We ran LAK on r2SCAN geometries on an O atom (bonded to 4 In; 3.74 Å from the defect) at interstitial H (charge +1; as a hydroxyl; nearest metals In at 2.6 Å, In at 2.6 Å, In at 2.8 Å, In at 2.8 Å and In at 3.5 Å) in a-In2O3 (remark: such values missed their lab check; a learned potential made the glass) and found that its ¹⁷O C_Q is -2.75 MHz.